Simulation summary

low-density amorphous SiO2, reaction Si-O + HF → Si-F + H-O of one molecule with one Si-O bond, at one 1.61 Å bond picked as typical, with the attacked Si bonded to 4 O, and the leaving O to 2 Si at an angle of 146° to the bond by r2SCAN on r2SCAN+rVV10 geometries (remark: not checked against measurements; the glass is a bond-switching model) -> energy of the unreacted molecule adjacent to the bond vs. the isolated molecule and guest-free glass -0.27 eV
amorphous SiBCN containing 8 atomic percent hydrogen (modeled as Si28B24N54C8H10), reaction B-N + NH3 → B-NH2 + H-N of one molecule with one B-N bond, at one 1.44 Å bond picked as typical, with the attacked B bonded to 2 N and 1 C, and the leaving N to 2 B and 1 Si at angles of 98° and 129° to the bond by rev-vdW-DF2 on r2SCAN+rVV10 geometries (remark: not checked against measurements; the glass is a bond-switching model; this glass's gap and easiest reactions may be those of defects) -> energy of the unreacted molecule adjacent to the bond vs. the isolated molecule and guest-free glass -0.24 eV
hydrogenated amorphous silicon carbonitride (SiCN:H) with 39% H (modelled as Si36N22C28H54), reaction Si-H + CH3OH → Si-OCH3 + H2 of one molecule with one Si-H bond, at one 1.5 Å bond picked for a low transition state, with the attacked Si bonded to 2 H, 1 N and 1 C, and the leaving H to 1 Si by r2SCAN+rVV10 (remark: not checked against measurements; the glass is a bond-switching model) -> energy of the unreacted molecule adjacent to the bond vs. the isolated molecule and guest-free glass -0.60 eV
organosilica glass (SiCOH) with Si:CH3 = 3:2 (model composition Si27C18O45H54), reaction Si-O + HF → Si-F + H-O of one molecule with one Si-O bond, at one 1.63 Å bond picked as typical, with the attacked Si bonded to 3 O and 1 C, and the leaving O to 2 Si at an angle of 145° to the bond by r2SCAN+rVV10 (remark: not checked against measurements; the glass is a bond-switching model) -> energy of the unreacted molecule adjacent to the bond vs. the isolated molecule and guest-free glass -0.41 eV
amorphous SiOCN containing 11 atomic percent hydrogen (modeled as Si40O40N18C10H14), reaction Si-N + HF → Si-F + H-N of one molecule with one Si-N bond, at one 1.73 Å bond picked for a low transition state, with the attacked Si bonded to 3 O and 1 N, and the leaving N to 1 H and 2 Si at angles of 116° and 116° to the bond by r2SCAN on r2SCAN+rVV10 geometries (remark: not checked against measurements; the glass is a bond-switching model) -> energy of the unreacted molecule adjacent to the bond vs. the isolated molecule and guest-free glass -0.70 eV
non-crystalline silicon oxycarbide containing 9 atom % C but no H (simulation cell Si42C10O64), reaction Si-O + NH3 → Si-NH2 + H-O of one molecule with one Si-O bond, at one 1.68 Å bond picked for a low transition state and for a low product, with the attacked Si bonded to 3 O and 1 C, and the leaving O to 2 Si at an angle of 125° to the bond by rev-vdW-DF2 on r2SCAN+rVV10 geometries (remark: not checked against measurements; the glass is a bond-switching model) -> energy of the unreacted molecule adjacent to the bond vs. the isolated molecule and guest-free glass -0.81 eV
glassy Si2N2O, reaction Si-O + NH3 → Si-NH2 + H-O of one molecule with one Si-O bond, at one 1.63 Å bond picked for a low transition state, with the attacked Si bonded to 3 O and 1 N, and the leaving O to 2 Si at an angle of 120° to the bond by r2SCAN+rVV10 (remark: not checked against measurements; a learned potential made the glass) -> energy of the unreacted molecule adjacent to the bond vs. the isolated molecule and guest-free glass -1.04 eV
BPSG (Si28B6P4O75 model, Si:B:P = 14:3:2), reaction B-O + HCl → B-Cl + H-O of one molecule with one B-O bond, at one 1.35 Å bond picked as typical, with the attacked B bonded to 3 O, and the leaving O to 1 B and 1 Si at an angle of 142° to the bond by r2SCAN on r2SCAN+rVV10 geometries (remark: not checked against measurements; the glass is a bond-switching model) -> energy of the unreacted molecule adjacent to the bond vs. the isolated molecule and guest-free glass 0.09 eV
phosphosilicate glass with one P to eight Si (modelled as Si32P4O74), reaction P-O + NH3 → P-NH2 + H-O of one molecule with one P-O bond, at one 1.59 Å bond picked for a low transition state, with the attacked P bonded to 4 O, and the leaving O to 2 P at an angle of 132° to the bond by rev-vdW-DF2 on r2SCAN+rVV10 geometries (remark: not checked against measurements; the glass is a bond-switching model) -> energy of the unreacted molecule adjacent to the bond vs. the isolated molecule and guest-free glass -0.25 eV
organosilicate glass (SiCOH) with CH2 as a quarter of its bridges (modelled as Si32C16O48H32), reaction Si-C + NH3 → Si-NH2 + H-C of one molecule with one Si-C bond, at one 1.84 Å bond picked for a low product, with the attacked Si bonded to 3 O and 1 C, and the leaving C to 2 H and 2 Si at angles of 106°, 111° and 117° to the bond by rev-vdW-DF2 on r2SCAN+rVV10 geometries (remark: not checked against measurements; the glass is a bond-switching model) -> energy of the unreacted molecule adjacent to the bond vs. the isolated molecule and guest-free glass -0.44 eV
SiN:H (amorphous, H content 20 at.%, model Si44N62H26), reaction Si-N + H2O → Si-OH + H-N of one molecule with one Si-N bond, at one 1.74 Å bond picked for a low transition state, with the attacked Si bonded to 4 N, and the leaving N to 1 H and 2 Si at angles of 115° and 124° to the bond by r2SCAN+rVV10 (remark: not checked against measurements; the glass is a bond-switching model) -> energy of the unreacted molecule adjacent to the bond vs. the isolated molecule and guest-free glass 0.03 eV
hydrogenated amorphous silicon carbide (SiC:H) with 42% H (modelled as Si40C44H60), reaction Si-C + H2 → Si-H + H-C of one molecule with one Si-C bond, at one 1.88 Å bond picked as typical, with the attacked Si bonded to 1 H and 3 C, and the leaving C to 2 H and 2 Si at angles of 108°, 111° and 112° to the bond by r2SCAN+rVV10 (remark: not checked against measurements; the glass is a bond-switching model) -> energy of the unreacted molecule adjacent to the bond vs. the isolated molecule and guest-free glass 0.20 eV
amorphous sp²-bonded BN, reaction B-N + H2 → B-H + H-N of one molecule with one B-N bond, at one 1.46 Å bond picked as typical, with the attacked B bonded to 3 N, and the leaving N to 3 B at angles of 119° and 129° to the bond by PBE0-D3(BJ) on r2SCAN+rVV10 geometries (remark: not checked against measurements; the glass is a bond-switching model) -> energy of the unreacted molecule adjacent to the bond vs. the isolated molecule and guest-free glass -0.17 eV
amorphous HfSiO4, reaction Si-O + H2 → Si-H + H-O of one molecule with one Si-O bond, at one 1.62 Å bond picked as typical, with the attacked Si bonded to 4 O, and the leaving O to 2 Si at an angle of 133° to the bond by rev-vdW-DF2 on r2SCAN+rVV10 geometries (remark: not checked against measurements; a learned potential made the glass; the search is unsure in glasses with a metal) -> energy of the unreacted molecule adjacent to the bond vs. the isolated molecule and guest-free glass -0.08 eV
methylated silica glass (SiCOH) with equal numbers of methyl groups and Si atoms (simulation cell Si22C22O33H66), reaction Si-O + NH3 → Si-NH2 + H-O of one molecule with one Si-O bond, at one 1.63 Å bond picked as typical, with the attacked Si bonded to 3 O and 1 C, and the leaving O to 2 Si at an angle of 133° to the bond by r2SCAN+rVV10 (remark: not checked against measurements; the glass is a bond-switching model) -> energy of the unreacted molecule adjacent to the bond vs. the isolated molecule and guest-free glass -0.15 eV
organosilicate glass (SiCOH) with one methyl group to three Si (modelled as Si30C10O55H30), reaction Si-O + HF → Si-F + H-O of one molecule with one Si-O bond, at one 1.64 Å bond picked for a low transition state, with the attacked Si bonded to 3 O and 1 C, and the leaving O to 2 Si at an angle of 124° to the bond by rev-vdW-DF2 on r2SCAN+rVV10 geometries (remark: not checked against measurements; the glass is a bond-switching model) -> energy of the unreacted molecule adjacent to the bond vs. the isolated molecule and guest-free glass -0.36 eV
hydrogenated a-Si containing 10 atomic percent hydrogen (represented by H12Si108), reaction Si-Si + HF → Si-F + H-Si of one molecule with one Si-Si bond, at one 2.36 Å bond picked as typical, with the attacked Si bonded to 4 Si, and the leaving Si to 4 Si at angles of 88°, 102° and 111° to the bond by PBE0-D3(BJ) on r2SCAN+rVV10 geometries (remark: not checked against measurements; a learned potential made the glass; some cells of the glass have a lower form) -> energy of the unreacted molecule adjacent to the bond vs. the isolated molecule and guest-free glass 0.65 eV
Si30B8O72 model of borosilicate glass with four B for every 15 Si, reaction B-O + NH3 → B-NH2 + H-O of one molecule with one B-O bond, at one 1.37 Å bond picked for a low transition state, with the attacked B bonded to 3 O, and the leaving O to 1 B and 1 Si at an angle of 124° to the bond by r2SCAN+rVV10 (remark: not checked against measurements; the glass is a bond-switching model) -> energy of the unreacted molecule adjacent to the bond vs. the isolated molecule and guest-free glass -1.06 eV
FSG dielectric (SiOF) with [F] = 7 at.% (Si36F8O68), reaction Si-F + NH3 → Si-NH2 + HF of one molecule with one Si-F bond, at one 1.58 Å bond picked as typical, with the attacked Si bonded to F at 1.58, O at 1.60, O at 1.62 and O at 1.62 Å, and the leaving F to 1 Si by rev-vdW-DF2 on r2SCAN+rVV10 geometries (remark: not checked against measurements; the glass is a bond-switching model) -> energy of the unreacted molecule adjacent to the bond vs. the isolated molecule and guest-free glass -0.40 eV
silicon-rich a-SiN:H ([H] = 13 at.%, cell composition Si52N56H16), reaction Si-Si + H2O → Si-OH + H-Si of one molecule with one Si-Si bond, at one 2.26 Å bond picked for a low transition state, with the attacked Si bonded to 3 N and 1 Si, and the leaving Si to 3 N and 1 Si at angles of 96°, 109° and 122° to the bond by r2SCAN on r2SCAN+rVV10 geometries (remark: not checked against measurements; the glass is a bond-switching model) -> energy of the unreacted molecule adjacent to the bond vs. the isolated molecule and guest-free glass -0.39 eV